CuSiO3 (copper(II) metasilicate) (P2/m) by r2SCAN+U → bulk modulus 41 GPa
BiAlF6 (R-3) by DFT-r2SCAN → bulk modulus 21 GPa
Ni2Si4O11 (P1) by r2SCAN+U → bulk modulus 33 GPa
CsSc6Zr3Te12 (P-62m) by r2SCAN+rVV10 → bulk modulus 28 GPa
ordered Cs0.5Na0.5LuTe2 (Cmcm) by r2SCAN+rVV10 → bulk modulus 36 GPa
pyrochlore gadolinium hafnate by DFT-r2SCAN → bulk modulus 182 GPa
CuSc4Nb5O20 (P2/c) by DFT-r2SCAN → bulk modulus 179 GPa
Ca3Cd2Ga9 (Immm) by DFT-r2SCAN → bulk modulus 57 GPa